Computed values

compound; space group; method; volume [Å³ per atom]
hafnium niobium oxide Hf₂NbO₆; P6₃/mmc; r2SCAN; 13
Sr-Ni-Ag compound SrNiAg; P2₁/m; r2SCAN; 24
Sr3WP4; P-421c; r2SCAN; 27
Li₈LuScTi₄Te₁₃; P3m1; r2SCAN; 25